Computed values

[r²SCAN+D3(BJ)] InAlGa2P3Sb (No. 6) (remark: doubtful: it includes the strain energy of another functional's geometry): ΔH_mix relative to InGa3P3Sb (Pm) and InAl3P3Sb (Pm) = -14.65 meV per atom